Na(110) deposited on NbTe₄(100)
functional: r2SCAN+rVV10
work of separation per unit area: 1.22 J m-2
d_min (film–substrate): 2.95 angstrom
contact potential difference V_CPD: -1.97 eV

XeF₂(101) deposited on CaCN₂(011̄2), lattice match 2
functional: r2SCAN+rVV10
work of separation per unit area: 0.408 J m-2
d_min (film–substrate): 2.38 angstrom
dipole potential step across the interface: 0.316 eV

Bi(0001) coating on CaF₂(111)
functional: r2SCAN+rVV10 with HSE06 band edges
electron injection barrier: 3.90 eV

RbLaO₂(101̄1) grown on CaBr₂(100), lattice match 3
functional: r2SCAN+rVV10 with HSE06 band edges
valence band offset ΔEv (positive if lower in the substrate): 1.49 eV
conduction band offset ΔEc (positive if lower in the substrate): 0.355 eV

Ag(100) deposited on RbF(100), lattice match 2
functional: r2SCAN+rVV10
d_min (film–substrate): 2.65 angstrom
dipole potential step across the interface: 1.48 eV

P63/mmc Pt2B(0001) on Fm-3m Cu(111), fit 2
functional: r2SCAN+rVV10
work of separation per unit area: 3.69 J m-2
d_min (film–substrate): 2.46 angstrom
contact potential difference V_CPD: 0.513 eV

LiO(0001) grown on Mg₄Nb₂O₉(0001)
functional: r2SCAN+rVV10 with HSE06 band edges
valence band offset ΔEv (positive if lower in the substrate): 2.88 eV
conduction band offset ΔEc (positive if lower in the substrate): 1.99 eV

Pnma NiGe(001) on Pm-3n Nb3Au(100)
functional: r2SCAN+rVV10
work of separation per unit area: 3.86 J m-2
d_min (film–substrate): 2.52 angstrom
contact potential difference V_CPD: 0.712 eV

Ge(110) covered by Mn₃Si
functional: r2SCAN with HSE06 band edges
electron injection barrier: 0.431 eV
hole injection barrier: 0.222 eV

ZnPdF₆(011̄2) deposited on Sr₃P₂O₈(011̄2), lattice match 2
functional: r2SCAN+rVV10
work of separation per unit area: 0.915 J m-2
d_min (film–substrate): 1.93 angstrom
dipole potential step across the interface: 2.03 eV

CuGaS₂(110) deposited on CaMg₂As₂(0001)
functional: r2SCAN+rVV10
work of separation per unit area: 0.850 J m-2
d_min (film–substrate): 2.37 angstrom
dipole potential step across the interface: 1.82 eV

GaAs–In₀.₁₂₅Ga₀.₈₇₅As heterointerface, pseudomorphic on In₀.₁₂₅Ga₀.₈₇₅As(001)
functional: HSE06+SOC
conduction band offset ΔEc (positive if lower in the first layer): -0.137 eV
valence band offset ΔEv (positive if lower in the second layer): 0.0165 eV
calculated Eg(first layer): 1.17 eV
calculated Eg(second layer): 1.05 eV